Within r²SCAN+D4, PCl5 [Pbcm] is found to have a formation energy of -0.8 eV/atom. In the lab, PCl5 (P4/n) shows a formation enthalpy of -463 kJ/mol, or -0.799 eV/atom (298 K).

Within r²SCAN, ThMn2Zn2 [I4/mmm] is found to have a formation energy of -0.2 eV/atom.

Within r²SCAN, B3 Ir2 W1 [P-6m2] (spin-unpolarized) is found to have a formation energy of -0.1 eV/atom.

Ca1 Rh1 Sr1 [Pnma] was studied in GGA-PBE, where its formation energy equals -0.3 eV/atom.

Fe2 Ge2 Th1 [I4/mmm] was studied in r²SCAN, where its formation energy equals -0.4 eV/atom.

Br6 Cs2 K1 Sc1 [P2_1/c] was studied in r²SCAN+rVV10, where its formation energy equals -2.0 eV/atom.

Within r²SCAN+rVV10, BiAs3Te6 [R-3m] is found to have a formation energy of 0.0 eV/atom.

Cd1 Lu1 Sb1 Te1 [P3m1] was studied in HSE, where its formation energy equals -0.9 eV/atom.

Ga2 Ru3 W1 [C2/m] was studied in r²SCAN, where its formation energy equals -0.3 eV/atom.

Cl1 I3 Pb2 [R3] was studied in GGA-PBE, where its formation energy equals -0.8 eV/atom.

Within r²SCAN+rVV10, Cu1 Nb1 S3 [P2_1/m] is found to have a formation energy of -0.8 eV/atom.

B10 Cr4 Si2 V3 [Cmmm] was studied in GGA-PBE, where its formation energy equals -0.6 eV/atom.